{"formula": "monoclinic Ag2MgSSiTe3", "sg": "No. 8", "xc": "r2SCAN+D4", "remark": "doubtful: it includes the strain energy of another functional's geometry", "excess enthalpy over a mechanical mixture of I-42m MgAg2SiTe4 and I-42m MgAg2SiS4 [meV atom⁻¹]": 20.26}
{"formula": "monoclinic Ag2MgS2SiTe2", "sg": "No. 5", "xc": "hybrid DFT (HSE06)", "remark": "doubtful: it includes the strain energy of another functional's geometry", "excess enthalpy over a mechanical mixture of I-42m MgAg2SiTe4 and I-42m MgAg2SiS4 [meV atom⁻¹]": 22.39}